Computed values

Formula & Space group & Theory & Volume [Å³/atom] \\
\hline
rhombohedral GeSb$_{2}$S$_{4}$ & R-3m, #166 & r2SCAN+rVV10 & 22.5 \\